Simulation summary

With DFT (LDA), we obtain for the neutral Mo_{S} defect (site 2 of 4) in hexagonal TiMo3S8 (space group #187) (36 atoms per supercell) a density of electronic states g(E) within roughly 0.4 eV on either side of the Fermi level of 0.198 states/eV per atom.

Calculations on the Cd_{Sb} defect in cubic Ti3Sb (space group #223) (dopant: Cd, 25%) with optB88-vdW (remark: doubtful: the average over energy may be far from the value at the Fermi level itself, and can even change the other way) yield a density of electronic states g(E) within roughly 0.4 eV on either side of the Fermi level of 1.422 states/eV per atom.

Calculations on the neutral Pt_{Ge} defect in tetragonal Pt2GeSi (space group #99) (32 atoms per supercell) with DFT (PBEsol) yield a density of electronic states g(E) within roughly 0.4 eV on either side of the Fermi level of 0.219 states/eV per atom.

With rVV10, we obtain for hexagonal NbWSe4 (space group #187) a density of electronic states g(E) within roughly 0.4 eV on either side of the Fermi level of 0.418 states/eV per atom.

Calculations on cubic Zr3TaC4 (space group #221) with DFT (LDA) yield a density of electronic states g(E) within roughly 0.4 eV on either side of the Fermi level of 0.222 states/eV per atom.

Calculations on the Bi_{Nb} defect (next to 2 S and 4 Se) in monoclinic NbSSe (space group #6) (dopant: Bi, 8.33%) with PBE+D3(BJ) yield a density of electronic states g(E) within roughly 0.4 eV on either side of the Fermi level of 0.557 states/eV per atom.

Calculations on orthorhombic calcium disilicide (CaSi2) (space group #70) with DFT (PBEsol) (remark: doubtful) yield a density of electronic states g(E) within roughly 0.4 eV on either side of the Fermi level of 0.271 states/eV per atom.

Calculations on monoclinic heptascandium decachloride (Sc7Cl10) (space group #12) with AM05 yield a density of electronic states g(E) within roughly 0.4 eV on either side of the Fermi level of 0.563 states/eV per atom.

Calculations on a neutral Te vacancy in ZrSeTe (space group P3m1) (27-atom cell) with vdW-DF yield a density of electronic states g(E) within roughly 0.4 eV on either side of the Fermi level of 0.364 states/eV per atom.

With optB88-vdW, we obtain for orthorhombic CdB4Sn (space group #47) a density of electronic states g(E) within roughly 0.4 eV on either side of the Fermi level of 0.285 states/eV per atom.

With DFT (PBEsol), we obtain for cubic YHfNi4 (space group #216) a density of electronic states g(E) within roughly 0.4 eV on either side of the Fermi level of 0.710 states/eV per atom and a mixing energy relative to HfNi2 and YNi2 in the Fd-3m structure of 47.28 meV/atom.

With GFN1-xTB (tight binding), we obtain for a neutral Li interstitial in SnSi4C3Ge2 (space group Cm) (30-atom cell) a density of electronic states g(E) within roughly 0.4 eV on either side of the Fermi level of 0.156 states/eV per atom.

With DFT (PBE), we obtain for Zr5C2N3 (space group R-3m) a density of electronic states g(E) within roughly 0.4 eV on either side of the Fermi level of 0.273 states/eV per atom.

With DFT (r2SCAN), we obtain for Mo6IrPt (space group Pm-3) a density of electronic states g(E) within roughly 0.4 eV on either side of the Fermi level of 1.020 states/eV per atom.

Calculations on orthorhombic Co2PtNi (space group #65) with DFT (PBE) yield a density of electronic states g(E) within roughly 0.4 eV on either side of the Fermi level of 1.137 states/eV per atom, a spin polarization near E_F of -67.37 % and a maximum local spin moment of 1.772 μ_B.

Calculations on gray antimony (Sb) with DFT (PBEsol) yield a density of electronic states g(E) within roughly 0.4 eV on either side of the Fermi level of 0.255 states/eV per atom.